First-principles data

Q: What does HISS give for a Si dangling bond bonded back to two Si atoms and one O atom near the interface between SiO2 and Si(001), model 3 (0.7 Å into the Si from interface 2, total charge -1, reaction: Si-H + H in a bond of the channel → bare Si + H2) (remark: one path at one site in one model; the bonds that change differ from those named; the products have a lower arrangement; the same calculation in HSE06 missed its lab check)?
A: The energy of the final state relative to the initial state is 0.96 eV.